Calculated properties

[PET-OMat-S (machine-learned potential)] SrSnAs [Cmcm]: atomic volume = 29.5 Å³ per atom
[MACE-MPA-0+D3(BJ) (machine-learned potential)] ZrS3 [P21/m], +1.5% uniaxial strain along [100]: atomic volume = 21.0 Å³ per atom
[HSE] Sc4P3S [Cmmm]: atomic volume = 18.4 Å³ per atom
[GGA-PBEsol] Hf2In2N [R-3m], at 4 GPa: atomic volume = 17.7 Å³ per atom
[r²SCAN] Al5N2AsSb2 [R3m] (remark: doubtful: it relaxed to a cell whose proportions differ from the given one's by over 8%): atomic volume = 19.5 Å³ per atom
[LDA] Zn3S2Te [Imm2]: atomic volume = 21.3 Å³ per atom
[MS-PBEl] HfTiAg [P4/nmm]: atomic volume = 18.6 Å³ per atom
[r2SCAN+rVV10+SOC] ordered PtS0.5Se0.5Te [Cm]: atomic volume = 21.9 Å³ per atom
[r2SCAN+rVV10] ZrRuBr6 [P31m]: atomic volume = 28.7 Å³ per atom
[MS-B86bl] Ti2Au [I4/mmm]: atomic volume = 17.0 Å³ per atom
[HSE] ScSbNi2O6 [R3] (remark: not the ground state): atomic volume = 10.8 Å³ per atom
[GGA-PBEsol] FePt4Ni4 [I4/mmm]: atomic volume = 12.7 Å³ per atom